Calculated properties

hybrid DFT (HSE06) gives α-OsP4 (P21/c) a theoretical minimum direct band gap of 1.72 eV and a theoretical energy gap including spin-orbit interaction of 1.25 eV. In the lab, it shows a band gap of 0.4 eV (r, CdP4 type, powder, 300 to 500 K, thermal gap, twice the resistivity activation energy, resistivity vs temperature). In the lab, OsP4 (h, triclinic, P-1) shows a band gap of 0.6 eV (powder, 450 to 500 K, thermal gap, twice the resistivity activation energy, resistivity vs temperature).
hybrid DFT (HSE06) predicts that Zn₂BaSi₂O₇ (Cmcm, orthorhombic) has a theoretical minimum direct band gap of 5.47 eV and a theoretical energy gap including spin-orbit interaction of 5.29 eV.
hybrid DFT (HSE06) predicts that MgTm₂Se₄ (Fd-3m, cubic) (remark: 4f levels left out) has a theoretical minimum direct band gap of 2.23 eV and a theoretical energy gap including spin-orbit interaction of 2.07 eV.
hybrid DFT (HSE06) gives dolomite-type SrSnB₂O₆ (R-3, rhombohedral) a theoretical minimum direct band gap of 6.29 eV and a theoretical energy gap including spin-orbit interaction of 5.76 eV.
hybrid DFT (HSE06) gives InNaSe₂ (R-3m, rhombohedral) a theoretical minimum direct band gap of 2.12 eV and a theoretical energy gap including spin-orbit interaction of 1.77 eV.
hybrid DFT (HSE06) predicts that spinel CdCr2O4 (Fd-3m) has a theoretical minimum direct band gap of 4.32 eV and a theoretical energy gap including spin-orbit interaction of 4.06 eV.
hybrid DFT (HSE06) predicts that TbCl₂F (C2/c, monoclinic) (remark: 4f levels left out) has a theoretical minimum direct band gap of 6.28 eV.
hybrid DFT (HSE06) predicts that H₃O₇UV (P2₁/c, monoclinic) has a theoretical minimum direct band gap of 3.92 eV and a theoretical energy gap including spin-orbit interaction of 3.69 eV.
hybrid DFT (HSE06) gives VCaO₂ (R-3m, rhombohedral) a theoretical minimum direct band gap of 3.33 eV.
hybrid DFT (HSE06) gives GaLaOSe₂ (Pca2₁, orthorhombic) a theoretical minimum direct band gap of 2.61 eV and a theoretical energy gap including spin-orbit interaction of 2.46 eV.
hybrid DFT (HSE06) predicts that ZnPrCsTe₃ (Cmcm, orthorhombic) (remark: 4f levels left out) has a theoretical minimum direct band gap of 2.06 eV and a theoretical energy gap including spin-orbit interaction of 1.80 eV. As measured, it has a band gap of 2.12 eV (orthorhombic, approximate).
hybrid DFT (HSE06) gives ordered Mg₀.₅Hg₀.₅Se (Pmn2₁, orthorhombic) a theoretical minimum direct band gap of 1.33 eV and a theoretical energy gap including spin-orbit interaction of 1.26 eV.
hybrid DFT (HSE06) predicts that HgKBr₃ (C2/c, monoclinic) has a theoretical minimum direct band gap of 2.64 eV.
hybrid DFT (HSE06) gives Zn2SnSiN4 (Pmn21) a theoretical minimum direct band gap of 2.59 eV.
hybrid DFT (HSE06) gives AuSeO3 (P-1) a theoretical minimum direct band gap of 2.44 eV and a theoretical energy gap including spin-orbit interaction of 2.17 eV.
hybrid DFT (HSE06) predicts that Se₂O₅ (P2₁/c, monoclinic) has a theoretical minimum direct band gap of 4.68 eV and a theoretical energy gap including spin-orbit interaction of 4.67 eV.